Simulation summary

| Crystal | Case | Method | ΔE_vac vs. the unmodified surface (referenced to the potential deep in the slab) [eV] |
|---|---|---|---|
| hydroxylated α-Al2O3(0001), with 15.3 bridging OH per nm², after adsorbing 0.7 HCl per nm² | 1.37 nm² cell | RPBE//r2SCAN+rVV10 | 1.08 |
| a-TiO₂(101) (a = anatase), initially bare, with 2.6 O per nm² each replaced by 2 Br | simulation cell with a 1.16 nm² cross-section parallel to the surface | r2SCAN+rVV10 | 0.88 |